Calculated properties

BEEF-vdW predicts that Mn5Co6Al [Cmmm] has a calculated VBM–CBM gap of 0.00 eV.
optB88-vdW predicts that CaTiH4 [R-3m] has a calculated VBM–CBM gap of 0.00 eV.
HSE06+D3 predicts that CTe2 (carbon ditelluride) [Pbcn] has a calculated VBM–CBM gap of 1.58 eV.
HSE06 predicts that CaZrN2 [I41/amd] has a calculated VBM–CBM gap of 0.93 eV.